DFT results

Y6Sc2Al (P42/mnm) by r2SCAN -> size of the Al NMR quadrupolar coupling CQ 0.961 MHz, frequency of the uppermost Al NQR line 0.271 MHz